formula	case	functional	remark	stable charge with the Fermi level at the VBM of amorphous InGaZnO4 [e]	stable charge with the Fermi level at the CBM of amorphous InGaZnO4 [e]
W-for-Ga substitution near the interface of a-SiO2 capping a-InGaZnO4 (model 2)	z = 2.5 Å into amorphous InGaZnO4, with z = 0 at interface 1	TASK	one site in one model; shallow levels aren't counted; includes a wider rearrangement of the stack	3	2
Fe on Ga's site near the interface of amorphous Al2O3 on amorphous InGaZnO4	2.3 Å into the amorphous InGaZnO4 from interface 1	TASK	one site in one model; shallow levels aren't counted	1	0.00